Formula & System & Theory & Remark & Reaction enthalpy at 298 K [eV] \\
\hline
reaction of gaseous Ni(CH2CHCH2)2 with 2 Si2H6(g) to give solid NiSi2, 2 SiH3CH2CHCH2(g) and 3 H2(g) & - & CCSD(T) with measured sublimation enthalpies and rev-vdW-DF2's formation energy of the solid & - & -3.01 \\
the reaction Co(Me-amd)2(g) + 4 H2O2(g) → Co(s) + 4 CO2(g) + 4 HCN(g) + 11 H2(g) & Me-amd: N,N'-dimethylacetamidinate & ωB97M-V with measured sublimation enthalpies & this method missed its lab check & -5.96 \\
the reaction Ru(C6H6)(chd)(g) + 17/2 CH3OH(g) → Ru(s) + 17/2 CO(g) + 12 CH4(g) & chd: 1,3-cyclohexadiene & CCSD(T) with measured sublimation enthalpies & - & -4.03 \\
reaction 2 Ni(iPr-amd)2(g) + 7 Al(CH3)3(g) → Ni2Al3(s) + 4 Al(iPr-amd)(CH3)2(g) + 13/3 CH3CCH(g) + 65/6 H2(g) & iPr-amd: N,N'-diisopropylacetamidinate & ωB97M(2) with measured sublimation enthalpies and rev-vdW-DF2's formation energy of the solid & the same calculation in ωB97M-V missed its lab check & 0.02 \\
reaction Ni(tmeda)Cl2(g) + 6 [AlH(CH3)2]2(g) → NiAl3(s) + 7 Al(CH3)3(g) + 2 Al(CH3)2Cl(g) + CH3N(CH3)CH2CH2NCH2(g) + 13/2 H2(g) & tmeda: tetramethylethylenediamine & ωB97M(2) with measured sublimation enthalpies and rev-vdW-DF2's formation energy of the solid & the same calculation in ωB97M-V missed its lab check & 2.13 \\
reaction WO2Cl2(g) + 3/2 Si2H6(g) → W(s) + SiCl2(g) + 2 SiO(g) + 9/2 H2(g) & - & ωB97M-V with measured sublimation enthalpies & this method missed its lab check & 1.88 \\
the reaction Mo(acac)3(g) + 3/4 (CH3)3CNH2(g) → Mo(s) + 3/4 CH3C(CH2)CH3(g) + 3/4 CH3CN(g) + 21/4 C2H4(g) + 3 CO2(g) & acac: acetylacetonate & ωB97M(2) with measured sublimation enthalpies & the same calculation in ωB97M-V missed its lab check & 4.64 \\
the reaction Ni(Me-amd)2(g) + 4 Zn(C2H5)2(g) → Ni(s) + 4 Zn(g) + 10 C2H4(g) + 4 HCN(g) + 7 H2(g) & Me-amd: N,N'-dimethylacetamidinate & ωB97M-V with measured sublimation enthalpies & this method missed its lab check & 13.42 \\
reaction Pt(acac)2(g) + 6 NH3(g) → Pt(s) + 6 HCN(g) + 4 CO(g) + 13 H2(g) & acac: acetylacetonate & ωB97M(2) with measured sublimation enthalpies & the same calculation in ωB97M-V missed its lab check & 13.30 \\
reaction Ru(EtCp)2(g) + Al(CH3)3(g) → RuAl(s) + 14/3 CH3CCH(g) + 11/12 C2H4(g) + 7/6 CH4(g) & - & ωB97M-V with measured sublimation enthalpies and rev-vdW-DF2's formation energy of the solid & this method missed its lab check & 6.90 \\
the reaction MoOCl4(g) + 7 SiHCl3(g) → MoSi2(s) + 4 SiCl4(g) + SiCl3OH(g) + 6 HCl(g) & - & CCSD(T) with measured sublimation enthalpies and rev-vdW-DF2's formation energy of the solid & - & -2.05 \\
reaction 3/2 ScCp2Cl(g) + SiH4(g) → ScSi(s) + 1/2 ScCl3(g) + 3 CpH(g) + 1/2 H2(g) & - & CCSD(T) with measured sublimation enthalpies and rev-vdW-DF2's formation energy of the solid & - & 2.82 \\
the reaction Ti(C6H6)2(g) + 3 SiH2Cl2(g) → TiSi(s) + 2 C6H6(g) + 2 SiHCl3(g) + 2 H2(g) & - & CCSD(T) with measured sublimation enthalpies and rev-vdW-DF2's formation energy of the solid & - & -1.70 \\
reaction Ti(N(CH3)2)4(g) + 7 AlH3(N(CH3)3)(g) → Al3Ti(s) + 4 AlH2(N(CH3)2)(g) + 7 N(CH3)3(g) + 13/2 H2(g) & - & CCSD(T) with measured sublimation enthalpies and rev-vdW-DF2's formation energy of the solid & - & 2.59 \\
reaction Ta((CH3)3CN)(N(CH3)2)3(g) + 2 SiH2Cl2(g) → TaSi2(s) + CH3C(CH2)CH3(g) + 2 CH3NCH2(g) + 2 HCN(g) + 7/2 H2(g) + 4 HCl(g) & - & ωB97M-V with measured sublimation enthalpies and rev-vdW-DF2's formation energy of the solid & this method missed its lab check & 8.27 \\
reaction 5 MoO2Cl2(g) + 11/2 SiH3CH3(g) → Mo5Si3(s) + 5/2 SiCl4(g) + 11/2 CO(g) + 33/2 H2(g) + 9/4 O2(g) & - & ωB97M-V with measured sublimation enthalpies and rev-vdW-DF2's formation energy of the solid & this method missed its lab check & 4.80 \\
reaction Rh(hfac)(CO)2(g) + 9/4 N2H4(g) → Rh(s) + CO2(g) + 4 HCN(g) + 2 CO(g) + 1/4 N2(g) + 6 HF(g) & hfac: hexafluoroacetylacetonate & CCSD(T) with measured sublimation enthalpies & - & -0.88 \\
reaction Cu(P(CH3)3)(acac)(g) + 7 AlH(CH3)2(g) → CuAl2(s) + Al(acac)(CH3)2(g) + 4 Al(CH3)3(g) + P(CH3)3(g) + 7/2 H2(g) & acac: acetylacetonate & ωB97M(2) with measured sublimation enthalpies and rev-vdW-DF2's formation energy of the solid & the same calculation in ωB97M-V missed its lab check & -5.40 \\
reaction 5 TiCpCl3(g) + 31/4 Si3H8(g) → Ti5Si3(s) + 5 cyclo[CH(SiH3)CHCHCHCH](g) + 15/2 SiCl2(g) + 8 H2(g) + 31/4 SiH4(g) & - & ωB97M-V with measured sublimation enthalpies and rev-vdW-DF2's formation energy of the solid & this method missed its lab check & 9.29 \\
the reaction Cu(hfac)(vtms)(g) + 1/2 chd(g) → Cu(s) + Hhfac(g) + vtms(g) + 1/2 C6H6(g) & Hhfac: hexafluoroacetylacetone (enol), chd: 1,3-cyclohexadiene, hfac: hexafluoroacetylacetonate, vtms: vinyltrimethylsilane, SiC5H12 & CCSD(T) with measured sublimation enthalpies & - & 0.31 \\
reaction Sc(MeCp)3(g) + 9/4 [AlH(CH3)2]2(g) → Al3Sc(s) + 3/2 Al(CH3)3(g) + 3 cyclo[C(CH2)CHCHCHCH](g) + 3/2 H2(g) + 9/2 CH4(g) & - & CCSD(T) with measured sublimation enthalpies and rev-vdW-DF2's formation energy of the solid & - & 4.15 \\
reaction Ni(tmeda)Cl2(g) + 2 [Al(CH3)2Cl]2(g) → NiAl(s) + 3 Al(CH3)Cl2(g) + tmeda(g) + 5 CH3(g) & tmeda: tetramethylethylenediamine & CCSD(T) with measured sublimation enthalpies and rev-vdW-DF2's formation energy of the solid & - & 9.34 \\
reaction CoH(PF3)4(g) + 2 SiH3CH3(g) → CoSi2(s) + 4 PF3(g) + 5/2 H2(g) + 2 CH4(g) & - & ωB97M-V with measured sublimation enthalpies and rev-vdW-DF2's formation energy of the solid & this method missed its lab check & -1.27 \\
net reaction TiBr4(g) + 2SiHCl3(g) + 4H2(g) = TiSi2(s) + 4HBr(g) + 6HCl(g) & - & CCSD(T) with measured sublimation enthalpies and rev-vdW-DF2's formation energy of the solid & - & 6.90 \\
the reaction Ni(tmeda)Cl2(g) + 10/3 SiH2I2(g) → NiSi(s) + tmeda(g) + 5/3 SiI4(g) + 2/3 SiHCl3(g) + 3 H2(g) & tmeda: tetramethylethylenediamine & CCSD(T) with measured sublimation enthalpies and rev-vdW-DF2's formation energy of the solid & - & -1.36 \\
reaction Cu(acac)2(g) + 3/2 [AlCl3]2(g) + 5/2 H2(g) → CuAl(s) + 2 Al(acac)Cl2(g) + 5 HCl(g) & acac: acetylacetonate & ωB97M-V with measured sublimation enthalpies and rev-vdW-DF2's formation energy of the solid & this method missed its lab check & 1.12 \\
reaction Al(CH3CH(CH2)CH3)3(g) + 3 Cu(P(CH3)3)Cp(g) → Cu3Al(s) + 3 CpH(g) + 3 CH3C(CH2)CH3(g) + 3 P(CH3)3(g) & - & ωB97M(2) with measured sublimation enthalpies and rev-vdW-DF2's formation energy of the solid & the same calculation in ωB97M-V missed its lab check & 2.15 \\
reaction Al(C2H5)3(g) + 12 Ti(CH3)Cl3(g) → Ti3Al(cr) + 9 TiCl4(g) + 9 C2H2(g) + 33/2 H2(g) & - & ωB97M(2) with measured sublimation enthalpies and rev-vdW-DF2's formation energy of the solid & the same calculation in ωB97M-V missed its lab check & 23.25 \\
reaction Ir(MeCp)(cod)(g) + 51/10 N2H4(g) → Ir(s) + 51/5 HCN(g) + 7 H2(g) + 19/5 CH4(g) & cod: 1,5-cyclooctadiene & ωB97M(2) with measured sublimation enthalpies & the same calculation in ωB97M-V missed its lab check & 5.18 \\